HoCu₃Fe₄O₁₂ (Im3̄) | r2SCAN+U | nearest neighbours (Cu–O): 1.87 Å | nearest neighbours (Fe–O): 1.99 Å | nearest neighbours (Ho–O): 2.56 Å
Rb3K2OsO6 (C2/m) | r2SCAN meta-GGA | nearest neighbours (Os–O): 1.90 Å | nearest neighbours (K–O): 2.69 Å | nearest neighbours (Rb–O): 2.71 Å
CaZn₃Ga (I4mm) | r2SCAN meta-GGA | nearest neighbours (Zn–Ga): 2.47 Å | nearest neighbours (Zn–Zn): 2.53 Å | nearest neighbours (Ca–Ga): 3.22 Å
SrPb₂GeTe₄ (P2/m) | r2SCAN+rVV10 | nearest neighbours (Ge–Te): 3.10 Å | nearest neighbours (Pb–Te): 3.19 Å | nearest neighbours (Sr–Te): 3.23 Å
FrMgInF₆ (Imma) | r2SCAN meta-GGA | nearest neighbours (Mg–F): 1.93 Å | nearest neighbours (In–F): 2.06 Å | nearest neighbours (Fr–F): 3.17 Å
Tl₂SnTe₃ (Pnma) | r2SCAN+rVV10 | nearest neighbours (Sn–Te): 2.75 Å | nearest neighbours (Tl–Te): 3.34 Å
Pt₉In₂Al (P4/mmm) | r2SCAN meta-GGA | nearest neighbours (Pt–Al): 2.73 Å | nearest neighbours (Pt–Pt): 2.73 Å | nearest neighbours (Pt–In): 2.81 Å
K5AgSb2 (R-3m) | r2SCAN+rVV10 | nearest neighbours (Ag–Sb): 2.66 Å | nearest neighbours (K–Sb): 3.49 Å | nearest neighbours (K–Ag): 3.57 Å | nearest neighbours (K–K): 3.71 Å
Cs2SnBr5F (I4mm) | r2SCAN+rVV10 | nearest neighbours (Sn–F): 1.97 Å | nearest neighbours (Sn–Br): 2.62 Å | nearest neighbours (Cs–Br): 3.75 Å
Sn₃SbAs₂ (Fmm2) | r2SCAN+rVV10 | nearest neighbours (Sn–As): 2.70 Å | nearest neighbours (Sn–Sb): 2.87 Å
TiNi₃Al₂ (P4/mmm) | r2SCAN meta-GGA | nearest neighbours (Ni–Al): 2.45 Å | nearest neighbours (Ti–Ni): 2.64 Å
MoCo (R3̄m) | r2SCAN meta-GGA | nearest neighbours (Co–Co): 2.35 Å | nearest neighbours (Mo–Mo): 2.43 Å | nearest neighbours (Mo–Co): 2.47 Å
Ta₄SiSe₈ (F4̄3m) | r2SCAN meta-GGA | nearest neighbours (Si–Se): 2.39 Å | nearest neighbours (Ta–Se): 2.52 Å
Sr₂CuO₂(CO₃) (I4̄2m) | r2SCAN+U | nearest neighbours (C–O): 1.29 Å | nearest neighbours (Cu–O): 1.93 Å | nearest neighbours (Sr–O): 2.55 Å
LiZrPd (P4/nmm) | r2SCAN meta-GGA | nearest neighbours (Li–Li): 2.73 Å | nearest neighbours (Zr–Pd): 2.79 Å
LaFeCoC₂ (I4̄m2) | r2SCAN meta-GGA | nearest neighbours (Co–C): 1.93 Å | nearest neighbours (Fe–C): 1.93 Å | nearest neighbours (La–C): 2.96 Å
Co₂Ti₃Nb(PO₄)₆ (R3) | r2SCAN+U | nearest neighbours (P–O): 1.50 Å | nearest neighbours (Ti–O): 1.89 Å | nearest neighbours (Nb–O): 1.96 Å | nearest neighbours (Co–O): 2.18 Å
Sc₂HBr₃ (C2/m) | r2SCAN+rVV10 | nearest neighbours (Sc–H): 2.04 Å | nearest neighbours (Sc–Br): 2.64 Å
Nb₄SiTe₄ (Pbam) | r2SCAN+rVV10 | nearest neighbours (Si–Si): 2.42 Å | nearest neighbours (Nb–Si): 2.60 Å | nearest neighbours (Nb–Te): 2.83 Å
Rb3PuV2O8 (P-3m1) | r2SCAN meta-GGA | nearest neighbours (V–O): 1.65 Å | nearest neighbours (Pu–O): 2.33 Å | nearest neighbours (Rb–O): 2.72 Å
La₄N₂Br (R3̄m) | r2SCAN+rVV10 | nearest neighbours (La–N): 2.53 Å | nearest neighbours (La–Br): 3.23 Å
Na₂PbPuS₄ (P2/m) | r2SCAN meta-GGA | nearest neighbours (Pu–S): 2.67 Å | nearest neighbours (Na–S): 2.87 Å | nearest neighbours (Pb–S): 2.93 Å
BaW₂O₆ (C2/m) | r2SCAN+U | nearest neighbours (W–O): 1.89 Å | nearest neighbours (Ba–O): 2.71 Å
Ca₂PtZn₃Ga₄ (P4̄m2) | r2SCAN meta-GGA | nearest neighbours (Zn–Ga): 2.46 Å | nearest neighbours (Pt–Ga): 2.52 Å | nearest neighbours (Ca–Ga): 3.20 Å
La₂CuPN (P2₁/m) | r2SCAN meta-GGA | nearest neighbours (Cu–N): 1.95 Å | nearest neighbours (Cu–P): 2.32 Å | nearest neighbours (La–N): 2.37 Å
MgSe₂O₆F₂ (P3̄) | r2SCAN+rVV10 | nearest neighbours (Se–O): 1.61 Å | nearest neighbours (Se–F): 1.71 Å | nearest neighbours (Mg–O): 2.06 Å
Sc4RhPt2Ag (R-3m) | r2SCAN meta-GGA | nearest neighbours (Sc–Rh): 2.77 Å | nearest neighbours (Sc–Pt): 2.79 Å | nearest neighbours (Sc–Ag): 2.88 Å
Bi₄O₅F₂ (P2₁) | r2SCAN meta-GGA | nearest neighbours (Bi–O): 2.09 Å | nearest neighbours (Bi–F): 2.47 Å
ScCo5P2 (Immm) | r2SCAN meta-GGA | nearest neighbours (Co–P): 2.15 Å | nearest neighbours (Sc–P): 2.75 Å
EuIrSi₃ (I4mm) | r2SCAN meta-GGA | nearest neighbours (Ir–Si): 2.36 Å | nearest neighbours (Eu–Si): 3.11 Å
AuIBr (P1̄) | r2SCAN+rVV10 | nearest neighbours (Au–Br): 2.57 Å | nearest neighbours (Au–I): 2.66 Å
BaPtSi (P2₁/c) | r2SCAN meta-GGA | nearest neighbours (Pt–Si): 2.34 Å | nearest neighbours (Ba–Pt): 3.18 Å